Calculated properties

According to GAM, the VNi2Ga(110) surface [P4/mmm] (5.6 Å thick layer) has a vacuum work function of 4.3 eV. According to optB86b-vdW, the (100) surface of Mg8Pd2Sn3 [Cmmm] (8.7 Å film) has a vacuum work function of 4.1 eV. According to HSE12s, the (11-20) surface of Ti3MoC3N [R3m] (7.6 Å film) has a vacuum work function of 3.8 eV. At the GGA-PBEsol level, the TiVCrMn(110) surface [P4mm] (4.1 Å thick layer) shows a vacuum work function of 4.3 eV. At the TASK level, the CaScCu2Ga2(11-20) surface [P-3m1] (4.3 Å thick layer) (remark: doubtful) shows a vacuum work function of 3.3 eV. According to r2SCAN+D3(BJ)-ATM, the LaPdGe2Si(100) surface [I4mm] (8.9 Å thick layer) has a vacuum work function of 3.7 eV. At the HISS level, the MgSc3In2(10-10) surface [P-3m1] (4.3 Å thick layer) shows a vacuum work function of 3.7 eV. According to vdW-DF-cx, the CsVSe2(100) surface [C2/c] (10.5 Å thick layer) has a vacuum work function of 3.1 eV. At the r²SCAN level, the (11-20) surface of SrPt2Si [P6222] (7.2 Å film) shows a vacuum work function of 3.7 eV. According to HSE, the (010) surface of La6GeSe5 [C2/m] (6.4 Å film) (remark: doubtful) has a vacuum work function of 2.3 eV. At the r2SCAN+SOC level, the SrAg2SbAs(100) surface [P4/nmm] (6.9 Å thick layer) shows a vacuum work function of 4.3 eV. At the r2SCAN+SOC level, the Ca3YHf2As6(010) surface [C2/m] (17.8 Å thick layer) shows a vacuum work function of 4.6 eV. According to r2SCAN+D3(BJ), a sheet of NbBSe [R-3m] (2 layers) (remark: doubtful) has a vacuum work function of 5.1 eV. According to TM, a (100) film of LaTaGe (about 8 Å thick (on the ordered crystal's own axes)) has a vacuum work function of 3.3 eV. According to HSE, the FePt2Ga(100) surface [I4/mmm] (7.8 Å thick layer) (remark: doubtful: the cells may be in different spin or electronic states, so their differences needn't come from the stated change) has a vacuum work function of 4.5 eV. At the GGA-PBEsol level, the ZrCoNiSn(110) surface [F-43m] (11.0 Å thick layer) shows a vacuum work function of 4.0 eV. At the GGA-PBEsol level, a (100) film of Hf2TaSi2 (about 14 Å thick (on the ordered crystal's own axes)) shows a vacuum work function of 4.0 eV. According to GGA-PBEsol, the InSnBi(110) surface [F-43m] (7.8 Å thick layer) has a vacuum work function of 4.1 eV. At the DFT-LDA level, the UCu2Si2(100) surface [I4/mmm] (3.9 Å thick layer) shows a vacuum work function of 4.3 eV. According to GGA-PBEsol, the La3Co2Si2N3(100) surface [I4/mmm] (5.7 Å thick layer) has a vacuum work function of 3.1 eV. According to HSE, the (010) surface of Ca2Pd2Bi [C2/c] (5.6 Å film) has a vacuum work function of 3.6 eV. According to vdW-DF3-opt1, the Mg2InBi(100) surface [Pmmn] (10.6 Å thick layer) (remark: doubtful: the cells may differ in a second way, such as a distortion that only some of them made, so their differences needn't come from the stated change) has a vacuum work function of 3.8 eV. At the HISS level, the CaPd4In2(101) surface [I4/mcm] (11.6 Å thick layer) shows a vacuum work function of 3.9 eV. According to HISS+SOC, the indium bismuthide(010) surface [Pmmn] (16.9 Å thick layer) has a vacuum work function of 3.9 eV. At the r²SCAN level, the (110) surface of Ba2Zn [I4/mmm] (5.7 Å film) shows a vacuum work function of 2.4 eV. According to HSE, the CrB-type LaGa(100) surface (8.9 Å thick layer) has a vacuum work function of 2.8 eV. At the r²SCAN level, the YPt2In(010) surface [P21/m] (8.7 Å thick layer) shows a vacuum work function of 4.1 eV. According to mBEEF, Se substituting for S (next to 2 Nb and 1 W) in a sheet of NbWSnS6 (1 in 30) has a vacuum work function of 6.1 eV. According to HSEsol, the HfMoSi(10-10) surface [P-62m] (12.1 Å thick layer) has a vacuum work function of 4.2 eV. According to GGA-PBEsol, the ordered Ba0.5Sr1.5Cu(110) surface [C2/m] (4.2 Å thick layer) has a vacuum work function of 2.5 eV. At the vdW-DF3-opt2 level, the CsBiN(010) surface [C2/m] (8.1 Å thick layer) shows a vacuum work function of 2.6 eV. According to GGA-PBEsol, the TaMoN(110) surface [P4/nmm] (6.5 Å thick layer) has a vacuum work function of 3.9 eV.